compound & space group & theory & cell volume per atom [Å³ per atom] \\
\hline
monoclinic Cd₆S₅Te & C2 & PBEsol & 26.1 \\